Calculated properties

initially clean Nb(110) after adsorption of 9.8 N atoms per nm², periodic surface cell, 0.92 nm² in area by RPBE//r²SCAN+rVV10 (remark: a rebuilt layer, which a real surface needn't reach; r2SCAN+rVV10 missed its lab check on level shifts) -> work function 3.60 eV, change in work function from the unmodified surface -0.79 eV
InAlP2 (P-4m2) with Ge on 6.25% of the Al sites (6.8×10²⁰ cm⁻³), ordered alloy, periodic array of neutral dopants, at the undoped r2SCAN lattice, no spin-orbit coupling by LAK on r²SCAN geometries (remark: not checked against measurements; one dopant per cell can't show mixed charge states) -> number of free carriers per dopant in the host's bands 0.00
HfSiO4 (I41/amd), Mn on Hf's site, charge -1, spin 2, about C2v symmetry, nucleus: O with 1 Si at 1.64 Å, 1 Mn at 1.97 Å and 1 Hf at 2.28 Å, 1.97 Å from the atom with the most spin, mean of 2 alike by r²SCAN on HSE06 geometries (remark: the sign means little, as η is near 1) -> quadrupole coupling eQVzz/h of ¹⁷O -4.41 MHz
first transition state of the HF2⁻ (with NH4⁺) cleavage of the Ga-N bond in Ga(OH)2(H2O)-NHGa(OH)2(H2O), a cluster model of GaN, in water, 3 further explicit waters, etchant at 1 mol/L, its parts already together, a path on which the metal first binds the new group; at this point: Ga-F forms by ωB97M-V/SMD//B3LYP-D4 -> Ga-F Wiberg bond order (forming bond) 0.15
gaseous MoH5, name: molybdenum pentahydride by G0W0@ωB97X-D3(BJ)//ωB97X-D3(BJ) (remark: not checked against measurements) -> binding energy of occupied level 7 (counted from the highest, with levels of like energy grouped) 13.4 eV
a-InGaZnO (In:Ga:Zn = 2:3:1), In atom (neighbours O at 2.09, 2.12, 2.15, 2.18, 2.32 and 2.36 Å; nearest metal In at 2.99 Å; 4.01 Å from the defect) at an O vacancy with one H 3.0 Å away (charge 0; as H on metal; the missing O was bonded to 2 In, 1 Ga and 1 Zn; the metals nearest to the vacant site are In at 1.9 Å, In at 2.0 Å, In at 2.6 Å, In at 2.9 Å and In at 3.4 Å) by DFT (r2SCAN) (remark: not checked against measurements; a learned potential made the glass; the structure isn't a minimum in HSE06; this method's Ga and In couplings were 30 to 70% too small in two measured radicals; the isotropic part lacks core polarization; this form is never the stable one in HSE06) -> isotropic ¹¹⁵In hyperfine coupling 66.9 MHz, principal ¹¹⁵In hyperfine value (smallest in size) 66.2 MHz, principal ¹¹⁵In hyperfine value (middle in size) 66.6 MHz, principal ¹¹⁵In hyperfine value (largest in size) 67.9 MHz
aqueous-phase scission of the silicon–germanium bond in Si(OH)3-Ge(SiH3)3 (a molecular model for SiGe) by the OH⁻ ion, 3 added explicit waters, c(etchant) = 1 mol/L, along the associative path by ωB97M-V/SMD//B3LYP-D4 (remark: this method missed its lab check; ωB97M-V's barriers for Ge and SiGe are far above those from measured etch rates) -> Gibbs energy barrier at 25 °C (largest rise from the reactants or any minimum reached first) 56.5 kJ/mol, log10 of the Eyring rate per bond in s⁻¹ (25 °C, 1 mol/L of etchant) 2.9, log10 of the second-order Eyring rate constant per bond in L mol⁻¹ s⁻¹ (25 °C, dilute limit) 6.4
the reaction HCHO* → HCO* + H* on Ir(111) precovered with 2.9 CH2CHCH2 per nm², 1.03 nm² cell by optB88-vdW//rev-vdW-DF2 (remark: not checked against measurements) -> reaction energy (each species adsorbed separately) -0.59 eV